Calculated properties

When a (11$\bar{2}$0)-oriented surface of Ga$_2$La [P6/mmm] (10.7 Å slab) is calculated with DFT-PBE, the density of states within about 0.2 eV of the Fermi energy is 0.869 states/eV per atom.

When a (11$\bar{2}$0)-oriented surface of Bh CoPt [P$\bar{6}$m2] (6.7 Å slab) is calculated with DFT-PBE, the density of states within about 0.2 eV of the Fermi energy is 1.342 states/eV per atom, the spin polarization near the Fermi level is -72.09 % and the maximum atom-resolved spin moment is 2.037 μ_B.

When a (11$\bar{2}$0)-oriented surface of AlB2-type yttrium diboride (11.5 Å slab) is calculated with DFT-PBEsol, the density of states within about 0.2 eV of the Fermi energy is 0.372 states/eV per atom.

When CuInO$_2$ (copper indium oxide) [P3m1] is calculated with DFT-PBEsol, the density of states within about 0.2 eV of the Fermi energy is 0.426 states/eV per atom and the Fermi-surface average of v$_F$ is 1.955 10⁵ m/s.

When Zr2NbN3 [Immm] is calculated with DFT-PBE, the density of states within about 0.2 eV of the Fermi energy is 0.360 states/eV per atom.

We ran AM05 on B$_2$FeTi [Pmn2$_1$] (remark: not the ground state) and found that its density of states within about 0.2 eV of the Fermi energy is 0.613 states/eV per atom, its spin polarization near the Fermi level is 6.54 % and its maximum atom-resolved spin moment is 1.195 μ_B.

When a (10$\bar{1}$1)-oriented surface of Ni$_3$S$_2$ (nickel subsulfide) [R32] (12.0 Å slab) is calculated with DFT-PBE, the density of states within about 0.2 eV of the Fermi energy is 0.494 states/eV per atom.

We ran r²SCAN+D3(BJ) on vulcanite (copper monotelluride) and found that its density of states within about 0.2 eV of the Fermi energy is 0.347 states/eV per atom and its Fermi-surface average of v$_F$ is 7.058 10⁵ m/s.

When a (10$\bar{1}$0)-oriented surface of Pd$_3$PtTe$_4$ [P$\bar{3}$m1] (7.2 Å slab) is calculated with DFT-r2SCAN, the density of states within about 0.2 eV of the Fermi energy is 0.445 states/eV per atom.

When a (100)-oriented surface of AgCu$_2$Ni [I$\bar{4}$m2] (3.7 Å slab) is calculated with DFT-r2SCAN, the density of states within about 0.2 eV of the Fermi energy is 0.580 states/eV per atom.

When an isolated sheet of BrHgP [Cm] (5L) is calculated with DFT (LDA), the density of states within about 0.2 eV of the Fermi energy is 0.133 states/eV per atom.

When a (100)-oriented surface of LaSbSc [I4/mmm] (6.7 Å slab) is calculated with DFT-PBEsol, the density of states within about 0.2 eV of the Fermi energy is 1.512 states/eV per atom.

When a (010)-oriented surface of ordered NbAs$_{0.5}$P$_{0.5}$ [Imm2] (5.1 Å slab) is calculated with DFT-PBEsol, the density of states within about 0.2 eV of the Fermi energy is 0.944 states/eV per atom.

We ran DFT-PBE on a (001)-oriented surface of Hf$_5$Te$_4$ [I4/m] (7.6 Å slab) and found that its density of states within about 0.2 eV of the Fermi energy is 0.919 states/eV per atom.

When a (11$\bar{2}$0)-oriented surface of AlB2-type hafnium diboride [P6/mmm] (9.4 Å slab) is calculated with DFT (LDA), the density of states within about 0.2 eV of the Fermi energy is 0.483 states/eV per atom.

We ran DFT-PBEsol on a thin (100)-oriented layer of PSnSr (around 9 Å in thickness, indices relative to the ordered structure's axes, outermost Sn exchanged for Sb) and found that its density of states within about 0.2 eV of the Fermi energy is 0.448 states/eV per atom.

When CuSn$_4$ [Ccce] is calculated with DFT-PBEsol, the density of states within about 0.2 eV of the Fermi energy is 0.431 states/eV per atom.

We ran DFT-PBE on a (100)-oriented surface of C$_5$Ta$_2$Zr$_3$ [R$\bar{3}$m] (8.4 Å slab) and found that its density of states within about 0.2 eV of the Fermi energy is 0.530 states/eV per atom.

When fluorite-type nickel disilicide is calculated with DFT-PBE, the density of states within about 0.2 eV of the Fermi energy is 0.292 states/eV per atom and the Fermi-surface average of v$_F$ is 6.634 10⁵ m/s.

We ran DFT-PBE on a thin (001)-oriented layer of Al$_2$Cu$_3$ (roughly 8 Å in thickness, a {210} face of the cubic parent, outermost aluminum substituted with zinc) and found that its density of states within about 0.2 eV of the Fermi energy is 0.364 states/eV per atom.

We ran DFT-PBE on a (110)-oriented surface of C$_2$NbTi [P4/mmm] (11.0 Å slab) and found that its density of states within about 0.2 eV of the Fermi energy is 0.345 states/eV per atom.

When a (110)-oriented surface of fluorite-type cobalt disilicide (7.5 Å slab) is calculated with DFT-PBEsol, the density of states within about 0.2 eV of the Fermi energy is 0.637 states/eV per atom.

When a thin (010)-oriented layer of IrNiSi$_2$ (around 12 Å in thickness, indices relative to the ordered structure's axes, outermost Ir exchanged for Ru) is calculated with DFT-PBE, the density of states within about 0.2 eV of the Fermi energy is 0.379 states/eV per atom.

When CoCu$_3$ [C2/c] is calculated with DFT-r2SCAN, the density of states within about 0.2 eV of the Fermi energy is 0.457 states/eV per atom, the spin polarization near the Fermi level is -36.04 % and the maximum atom-resolved spin moment is 1.873 μ_B.